| compound | method | remark | result |
|---|---|---|---|
| gas-phase proton-transfer reaction TiBr$_3$I + HI → TiBr$_2$I$_2$ + HBr | ωB97M-V//ωB97X-D3(BJ) | this method missed its lab check on transition metals' reaction enthalpies | ΔH$_r$(T = 298 K) 13.2 kJ mol⁻¹; molar Gibbs energy change on reaction at 100 °C and a pressure of 1 bar 12.7 kJ mol⁻¹; molar Gibbs energy change on reaction at 200 °C and a pressure of 1 bar 12.8 kJ mol⁻¹; molar Gibbs energy change on reaction at 300 °C and a pressure of 1 bar 12.8 kJ mol⁻¹; molar Gibbs energy change on reaction at 400 °C and a pressure of 1 bar 12.9 kJ mol⁻¹ |
| RhH(CO)$_3$ + Si$_2$H$_6$ → RhH(SiH$_3$)$_2$(CO)$_3$ (gas phase, oxidative addition) | PW6B95-D3(BJ)//ωB97X-D3(BJ) | the same calculation in ωB97M-V missed its lab check on transition metals' reaction enthalpies | ΔH$_r$(T = 298 K) -88.1 kJ mol⁻¹ |
| vapor-phase ligand redistribution MoCl$_5$ + Al(N(CH$_3$)$_2$)3 → Mo(N(CH$_3$)$_2$)Cl$_4$ + Al(N(CH$_3$)$_2$)2Cl | ωB97M-V//ωB97X-D3(BJ) | not checked against measurements | ΔH$_r$(T = 298 K) -124.3 kJ mol⁻¹; molar Gibbs energy change on reaction at 100 °C and a pressure of 1 bar -134.4 kJ mol⁻¹; molar Gibbs energy change on reaction at 200 °C and a pressure of 1 bar -136.5 kJ mol⁻¹; molar Gibbs energy change on reaction at 300 °C and a pressure of 1 bar -138.5 kJ mol⁻¹; molar Gibbs energy change on reaction at 400 °C and a pressure of 1 bar -140.5 kJ mol⁻¹ |
| the gas-phase insertion SiCl(CH3)3 + GeH2 → CH3GeH2SiCl(CH3)CH3 | ωB97M-V//ωB97X-D3(BJ) | - | ΔH$_r$(T = 298 K) -137.7 kJ mol⁻¹; molar Gibbs energy change on reaction at 100 °C and a pressure of 1 bar -85.2 kJ mol⁻¹; molar Gibbs energy change on reaction at 200 °C and a pressure of 1 bar -70.3 kJ mol⁻¹; molar Gibbs energy change on reaction at 300 °C and a pressure of 1 bar -55.5 kJ mol⁻¹; molar Gibbs energy change on reaction at 400 °C and a pressure of 1 bar -40.7 kJ mol⁻¹ |